Simulation summary

[DFT-HSE06] cubic ThIrBi (No. 216), (110) facet, 9.6 Å slab: CBM depth below vacuum = 3.23 eV
[DFT-r2SCAN] tetragonal Cu8P (No. 139): volume per atom = 11.6 Å³ per atom
[DFT-PBEsol] orthorhombic AgRh3Pt5 (No. 42): longitudinal wave speed cL in a polycrystal = 4.709 km s⁻¹, S-wave velocity of the polycrystalline material = 2.308 km s⁻¹, θD^el = 315.2 K
[vdW-DF3-opt2] orthorhombic Sr2AuZn4Sn3 (No. 21), Cd_Zn defect (site 2 of 3), substitution level 1/12: DOS within ~0.4 eV of EF = 0.339 states/eV per atom
[MACE-MPA-0 (machine-learned potential)] tetragonal WRu5Si4 (No. 123): C44 = 109.2 GPa, Hill-averaged Poisson ratio = 0.316
[DFT-PBEsol] monoclinic Y6BSe3S2 (No. 12), (010) facet, 17.6 Å slab: DOS within ~0.2 eV of EF = 0.393 states/eV per atom
[MACE-MPA-0 (machine-learned potential)] monoclinic Zr2PtNiGe4 (No. 6), neutral Pt_Ni defect, pure-element reservoirs, 32-atom supercell (remark: doubtful: it relaxed to a cell whose proportions differ from the given one's by over 8%): defect formation energy = -0.65 eV
[HSE03] tetragonal Cs2VF4 (No. 139), (100) facet, 8.5 Å slab (remark: not the ground state): CBM depth below vacuum = 0.74 eV